DFT results

We ran r2SCAN ΔSCF on r2SCAN+rVV10 geometries on an N atom (bonded to 2 C and Hf; one of 2 alike) of intact adsorbed Hf(NMe2)4 on hydroxylated monoclinic ZrO2(-111) surface (4.5 bridging OH/nm²) (adsorption density 0.75 nm⁻²) (remark: not checked against measurements; a bond of the surface opens) and found that its N 1s ΔBE (ref.: N bound to 2 C and 1 Hf in gaseous Hf[N(CH3)2]4) is -0.77 eV, its nitrogen 1s chemical shift (initial-state part, relative to nitrogen bonded to 2 C and Hf in TDMAH vapour) is 0.15 eV and its final-state contribution to the N 1s binding energy shift relative to N bonded to 2 C and Hf in gas-phase Hf(NMe2)4 is -0.92 eV.
We ran TASK on r2SCAN geometries on Zn2SnO4 (P4122) with Sb on 12.5% of the Sn sites (1.5×10²¹ cm⁻³) (periodic array of neutral dopants, at the undoped r2SCAN lattice, no spin-orbit coupling) (remark: not checked against measurements; the Fermi level is uncertain) and found that its height of the Fermi level above the conduction band bottom is 1.245 eV.
We ran TASK on an O vacancy near the interface of orthorhombic HfO2(100) on amorphous Al2O3 (a-Al2O3 side, 5.1 Å from interface 2, site with 3 Al nearest neighbors) (remark: one site in one model; a lower structure may be missing; the same calculation in HSE06 missed its lab check) and found that its U_eff = E(q+1) + E(q−1) − 2E(q) at q = +1 is 0.18 eV.
When an ordered monolayer of the phosphonic acid C6H6F9O3P (R-PO(OH)2 → RPO3H* + ½ H2, R = 1H,1H,2H,2H-perfluorohexyl) on pristine Cu(100) (packing density 2.25 molecules/nm², 1 per supercell) is calculated with r2SCAN+rVV10 on rev-vdW-DF2 geometries (remark: not checked against measurements), the energy of reaction per attached molecule starting from the unfunctionalised substrate and the gas (negative if downhill) is -2.28 eV and the Φ_bare is 4.65 eV.
When the gas-phase reaction GeCl3I + HI → GeCl2I2 + HCl is calculated with PW6B95-D3(BJ)//ωB97X-D3(BJ), the ΔH of reaction at 298 K is -11.3 kJ/mol.
When an ordered monolayer of the phosphonic acid C4H11O3P (R-PO(OH)2 → RPO3H* + H*, R = butyl, H* on a surface anion) on uncoated beta-Ga2O3(010) (packing density 1.46 molecules/nm², 1 per supercell) is calculated with r2SCAN+rVV10 on rev-vdW-DF2 geometries (remark: this kind of calculation missed its lab check; such changes were mostly too negative; protons moved, so the layer isn't quite the equation's product), the ΔΦ (vacuum level shift, no band bending) is -0.44 eV.
When gaseous MnCp(CO)(PF3) (name: carbonyl(cyclopentadienyl)(trifluorophosphine)manganese) is calculated with B2GP-PLYP-D3(BJ)//ωB97X-D3(BJ) (remark: not checked against measurements; a ground state's spin is unsure; spin-contaminated), the ionisation energy (vertical) is 7.30 eV, the adiabatic ionisation energy is 7.02 eV, the EA_vert is 0.77 eV and the adiabatic electron affinity Eea is 1.45 eV.
We ran ωB97X-D3(BJ) on the reactant adduct in the vapor-phase protolysis step MoF5 + CH3OH → Mo(CH3O)F4 + HF (S = 1/2) and found that its scissile Mo–F bond distance is 1.88 angstrom, its Mayer bond order (MBO) of the Mo–F bond cleaved during the reaction is 0.86, its scissile H–O bond distance is 0.97 angstrom, its Mayer bond order (MBO) of the H–O bond cleaved during the reaction is 0.93, its r(Mo–O) for the bond made in the reaction is 2.19 angstrom and its molybdenum-oxygen bond order from Mayer analysis for the bond that the reaction forms is 0.38.